GaInSSe2 monolayer (α-In2Se3 type, Se-Ga-S-In-Se bottom to top), relaxed starting from the polar arrangement, bottom metal 4-fold, top metal 6-fold coordinated by HSE06 on r²SCAN+rVV10 geometries (remark: not checked against measurements) → out-of-plane 2D polarization (positive upward) -14.01 pC/m, electrostatic potential step (vacuum above minus below) -1.582 V